Calculated properties

- trigonal SrMn2As2 (11-20) (P-3m1), 5.9 Å film: GGA-PBEsol (remark: not the ground state) mean distance to the nearest neighbour 2.495 Å, distance between the film's outermost nuclei 4.470 Å, shortest distance between two atoms 2.350 Å
- AgInTe2 (R3m), (11-20) surface, 7.0 Å film: GGA-PBE mean distance to the nearest neighbour 2.759 Å, distance between the film's outermost nuclei 5.325 Å, shortest distance between two atoms 2.718 Å